DFT results

At the transition-state theory with Eckart tunneling on PW6B95-D3(BJ)//ωB97X-D3(BJ) level, the gas-phase ligand exchange Rh(C2H4)2(acac) + AlH3 → RhH(C2H4)2 + AlH2(acac) (acac: acetylacetonate) (remark: not checked against measurements; in ωB97M-V at 300 °C it's limited by collisions, so only an upper bound; overstated, as the saddle lies below the reactants) shows a log10 k_HPL at 100 °C (k in cm³/molecule/s) of -9.4, a log10 k_HPL at 200 °C (k in cm³/molecule/s) of -9.3, a log10 k_HPL at 300 °C (k in cm³/molecule/s) of -9.3 and a log10 k_HPL at 400 °C (k in cm³/molecule/s) of -9.2. At the transition-state theory with Eckart tunneling on CCSD(T)//ωB97X-D3(BJ) level, SiCl(CH3)3 + SiH2Cl2 → SiCl2(CH3)2 + SiH2ClCH3 (gas-phase ligand exchange) (remark: not checked against measurements) shows a log10 k_HPL at 100 °C (k in cm³/molecule/s) of -50.4, a log10 k_HPL at 200 °C (k in cm³/molecule/s) of -43.1, a log10 k_HPL at 300 °C (k in cm³/molecule/s) of -38.3 and a log10 k_HPL at 400 °C (k in cm³/molecule/s) of -34.9. According to transition-state theory with Eckart tunneling on r2SCAN-D4//ωB97X-D3(BJ), the gas-phase ligand exchange Ir(CH2CHCHCH2)Cp + AlH3 → IrH(CH2CHCHCH2) + AlH2Cp (remark: not checked against measurements; in ωB97M-V at 300 °C it's limited by the products' separation, so only an upper bound; one step's saddle wasn't found in DFT) has a log10 k_HPL at 100 °C (k in cm³/molecule/s) of -27.0, a log10 k_HPL at 200 °C (k in cm³/molecule/s) of -22.7, a log10 k_HPL at 300 °C (k in cm³/molecule/s) of -19.9 and a log10 k_HPL at 400 °C (k in cm³/molecule/s) of -17.9. According to transition-state theory with Eckart tunneling on PBE0-D3(BJ)//ωB97X-D3(BJ), the reaction SnCl4(g) + SiH2Cl2(g) → Sn(SiHCl2)Cl3(g) + HCl(g) (remark: not checked against measurements) has a log10 k_HPL at 100 °C (k in cm³/molecule/s) of -39.9, a log10 k_HPL at 200 °C (k in cm³/molecule/s) of -34.5, a log10 k_HPL at 300 °C (k in cm³/molecule/s) of -30.9 and a log10 k_HPL at 400 °C (k in cm³/molecule/s) of -28.4. At the transition-state theory with Eckart tunneling on r2SCAN-D4//ωB97X-D3(BJ) level, the gas-phase reaction Ru(chd)(CO)2 + Si(OH)2(OSiH3)2 → RuH(OSi(OH)(OSiH3)2)(chd)(CO)2 (second reactant: a molecular model of a geminal silanol; surface modeled: silica; chd: 1,3-cyclohexadiene) (remark: not checked against measurements) shows a log10 k_HPL at 100 °C (k in cm³/molecule/s) of -25.2, a log10 k_HPL at 200 °C (k in cm³/molecule/s) of -23.6, a log10 k_HPL at 300 °C (k in cm³/molecule/s) of -22.5 and a log10 k_HPL at 400 °C (k in cm³/molecule/s) of -21.7. At the transition-state theory with Eckart tunneling on ωB97M-V//ωB97X-D3(BJ) level, the gas-phase reaction MoOF4 + Si(NH2)4 → MoO(NH2)F3 + SiF(NH2)3 (second reactant: a molecular model of an amino group; surface modeled: silicon nitride) (remark: not checked against measurements; overstated, as the saddle lies below the reactants) shows a log10 k_HPL at 100 °C (k in cm³/molecule/s) of -13.7, a log10 k_HPL at 200 °C (k in cm³/molecule/s) of -13.9, a log10 k_HPL at 300 °C (k in cm³/molecule/s) of -14.1 and a log10 k_HPL at 400 °C (k in cm³/molecule/s) of -14.1. According to transition-state theory with Eckart tunneling on PBE0-D3(BJ)//ωB97X-D3(BJ), the gas-phase ligand exchange MoF6 + Al(CH3)2Cl → MoClF5 + Al(CH3)2F (remark: not checked against measurements) has a log10 k_HPL at 100 °C (k in cm³/molecule/s) of -16.9, a log10 k_HPL at 200 °C (k in cm³/molecule/s) of -16.4, a log10 k_HPL at 300 °C (k in cm³/molecule/s) of -16.1 and a log10 k_HPL at 400 °C (k in cm³/molecule/s) of -15.8. At the transition-state theory with Eckart tunneling on ωB97M-V//ωB97X-D3(BJ) level, the gas-phase reaction HF + SiH(OSiH3)3 → H2 + SiF(OSiH3)3 (second reactant: a molecular model of a hydride; surface modeled: silica) (remark: not checked against measurements) shows a log10 k_HPL at 100 °C (k in cm³/molecule/s) of -28.9, a log10 k_HPL at 200 °C (k in cm³/molecule/s) of -25.6, a log10 k_HPL at 300 °C (k in cm³/molecule/s) of -23.3 and a log10 k_HPL at 400 °C (k in cm³/molecule/s) of -21.7. According to transition-state theory with Eckart tunneling on PW6B95-D3(BJ)//ωB97X-D3(BJ), CuCl + NH3 → CuH(NH2)Cl (gas phase, oxidative addition) (remark: the same calculation in ωB97M-V missed its lab check on rates; needs a change of spin, so may be far slower; may be far slower at low pressure; the pair may be trapped as a complex; a path in another spin may be far faster) has a log10 of the high-pressure-limit rate constant (cm³ molecule⁻¹ s⁻¹) for the triplet pathway at 100 °C of -47.9, a log10 of the high-pressure-limit rate constant (cm³ molecule⁻¹ s⁻¹) for the triplet pathway at 200 °C of -40.4, a log10 of the high-pressure-limit rate constant (cm³ molecule⁻¹ s⁻¹) for the triplet pathway at 300 °C of -35.4 and a log10 of the high-pressure-limit rate constant (cm³ molecule⁻¹ s⁻¹) for the triplet pathway at 400 °C of -31.8. According to transition-state theory with Eckart tunneling on ωB97M-V//ωB97X-D3(BJ) (ωB97X-V for some structures), WCl6 + BH3 → WHCl5 + BH2Cl (gas-phase ligand exchange) (remark: not checked against measurements; one step's saddle wasn't found in DFT) has a log10 k_HPL at 100 °C (k in cm³/molecule/s) of -15.2, a log10 k_HPL at 200 °C (k in cm³/molecule/s) of -14.5, a log10 k_HPL at 300 °C (k in cm³/molecule/s) of -14.0 and a log10 k_HPL at 400 °C (k in cm³/molecule/s) of -13.7. According to transition-state theory with Eckart tunneling on ωB97M-V//ωB97X-D3(BJ), the ZrCl3 + SiCl4 abstraction channel of the gas-phase ZrCl4 + SiCl3 reaction (remark: not checked against measurements) has a log10 k_HPL at 100 °C (k in cm³/molecule/s) of -18.2, a log10 k_HPL at 200 °C (k in cm³/molecule/s) of -17.5, a log10 k_HPL at 300 °C (k in cm³/molecule/s) of -17.0 and a log10 k_HPL at 400 °C (k in cm³/molecule/s) of -16.7. At the transition-state theory with Eckart tunneling on r2SCAN-D4//ωB97X-D3(BJ) level, the addition channel of the gas-phase MoOCl3 + SiH4 reaction leading to MoH(SiH3O)Cl3 (remark: not checked against measurements; may be far slower at low pressure) shows a log10 k_HPL at 100 °C (k in cm³/molecule/s) of -23.0, a log10 k_HPL at 200 °C (k in cm³/molecule/s) of -21.0, a log10 k_HPL at 300 °C (k in cm³/molecule/s) of -19.7 and a log10 k_HPL at 400 °C (k in cm³/molecule/s) of -18.8.